DFT results

formula, symmetry, case, theory, remark, result
Co3Si(311) slab, Pm-3m, d_slab = 10.4 Å, GGA-PBEsol, -, surface formation energy 2.74 J m⁻²
SrHOI(010) slab, Pnma, d_slab = 4.2 Å, r²SCAN, -, CBM depth below vacuum 1.60 eV
U2N2S, P-3m1, "neutral uranium vacancy defect, 30-atom cell, μ_i = μ_i(pure element)", GGA-PBEsol, -, formation enthalpy 4.43 eV
GaB4P5, Imm2, "boron-site aluminum (site 1 of 2), 1 of 12 replaced", DFT-LDA, doubtful: it includes the strain energy of another functional's geometry, ΔE_sub 0.52 eV
BeLiAs(11-20) slab, P63mc, d_slab = 7.7 Å, HSE, -, CBM depth below vacuum 2.82 eV
Au2Zr, -, "slab model of the (100) surface, around 7 Å in thickness", DFT-LDA, -, density of electronic states g(E) within roughly 0.2 eV on either side of the Fermi level 0.865 states/eV per atom
AlIn4Ti5(101) slab, P4/mmm, d_slab = 5.8 Å, HSE, -, theoretical energy band gap 0.00 eV
Y2Ir6Al3B, P-6m2, -, r²SCAN, -, density of electronic states g(E) within roughly 0.4 eV on either side of the Fermi level 0.455 states/eV per atom
SnGe2Si9, Cm, "tin-site gallium, 1 of 4 replaced", HSE, -, theoretical HOMO-LUMO gap 0.000 eV
CdO, -, "slab model of the (101) surface, ca. 10 Å thick, outermost cadmium exchanged for magnesium", HISS, -, IP 6.76 eV
InGa3AsSb3, R3m, "neutral In-on-Sb antisite (next to 3 Ga and 1 In), 32-atom cell, from the pure elements", optB88-vdW, doubtful: it includes the strain energy of another functional's geometry, formation enthalpy 1.12 eV
SnRh2Sc, P4/mmm, -, r²SCAN, -, a 4.322 angstrom; lattice parameter c 3.531 angstrom; density 9.303 g/cc; average nearest-neighbor distance ⟨d_NN⟩ 2.790 angstrom; mean interatomic distance between rhodium and its 8 nearest neighbouring atoms 2.790 angstrom
Au3Pd3Sc, R-3, -, GGA-PBEsol, -, atomic volume 16.1 Å3/atom
Rh9WSc2, P4/mmm, "tungsten-site molybdenum, 1 of 4 replaced", rMS-RPBEl, doubtful: it includes the strain energy of another functional's geometry, ΔE_sub 0.18 eV
In9Y2La, P4/mmm, "yttrium-site tantalum, 1 of 4 replaced", r²SCAN, doubtful, ΔE_sub 3.45 eV
W3S4Te2, Cm, "2D slab, number of layers: 1", r2SCAN+D3(BJ), -, average nearest-neighbor distance ⟨d_NN⟩ 2.473 angstrom; distance between the outermost atomic planes 3.531 angstrom; a 3.290 angstrom; cell parameter along the b axis 16.98 angstrom